Simulation summary

formula  space group  system  method  result  experiment
tetragonal AgZr₂  #139  -  r2SCAN  ρ 7.54 g/cm3; energy relative to competing phases -16 meV atom⁻¹; atomization energy per atom 4.85 eV per atom; density of states at the Fermi energy 0.53 per eV per atom  -
monoclinic Ba₃S₇Sb₂  #15  wavelength: 200, thickness: 2000, diameter: 50, bias: 3, gap: HSE06, bands: semilocal  HSE06, with r²SCAN's spin-orbit correction  calculated band gap energy E_g of the photodiode material 2.76 eV  -
monoclinic Se₄Sn₃Sr  #6  -  HSE06  calculated bandgap energy 0.89 eV  -
CdZn3Au2Ga2S8  P1  -  HSE06  calculated bandgap energy 2.61 eV  -
monoclinic AlMn₃Sc₂  #5  (201)-oriented surface  r2SCAN  E_vac − E_F 3.44 eV  -
CdIn2GeN4  Pmn21  -  r²SCAN+rVV10  calculated bandgap energy 0.66 eV  -
orthorhombic O₇SrV₃  #59  -  HSE06, on the structure from r²SCAN+U, of the electrons alone, at long wavelengths  birefringence magnitude 0.035; n 1.870  -
orthorhombic Fe₅Ir₃  #65  -  r²SCAN+rVV10  calculated bandgap energy 0.00 eV  -
orthorhombic ordered Mg₀.₇₅Zn₀.₂₅S  #31  temperature: 300  Boltzmann equation in PET-MAD, on a structure that the potential relaxed and DFT didn't  proportion of lattice thermal conductivity due to interband phonon tunnelling at room temperature (Boltzmann transport, machine-learned interatomic potential) 1.40 %; Γ_4ph/Γ_total of heat-carrying modes (300 K, BTE, ML potential) 8.9 %; Λ at κ_cum/κ_L = 0.5 (MLP-based phonon BTE, 300 K) 102.9 nm; aa component of the lattice thermal conductivity tensor at room temperature (phonon Boltzmann equation, ML interatomic potential) 15.94 W/(m·K); κ_L along b at room temperature (BTE, MLIP) 13.83 W/(m·K); c-axis lattice thermal conductivity at room temperature from the Boltzmann transport equation with a machine-learned potential 16.12 W/(m·K)  -
orthorhombic La₂N₃Si  #64  -  HSEsol  net magnetic moment μ 0.00 μB per atom  -
orthorhombic Ba₄GaZn₃  #25  -  r²SCAN+rVV10  Drude plasma frequency for E ∥ a 3.46 eV; unscreened plasma frequency along b 2.09 eV; plasma frequency for light polarized along c 1.23 eV; max. eigenvalue of the ω_p tensor 3.46 eV  -
orthorhombic BaIn₅Pt₂  #71  -  r2SCAN  G 34 GPa; Young's modulus (Y) 87 GPa  -
orthorhombic OV  #59  -  r²SCANh  enthalpy of formation -2.53 eV per atom  OV (Fm-3m): formation enthalpy = -100 kcal/mol (298 K)
rhombohedral Rh₂S₃Sn₃  #148  -  r2SCAN  ρ 6.55 g/cm3; energy relative to competing phases -59 meV atom⁻¹; atomization energy per atom 4.33 eV per atom  -
MgBeSn2As4  I-4  -  r²SCAN+rVV10  κ_L along the highest-κ direction at room temperature (r2SCAN, BTE) 16.46 W/(m·K)  -
Fe3Co2  R-3m  -  r2SCAN  enthalpy of formation -0.16 eV per atom  -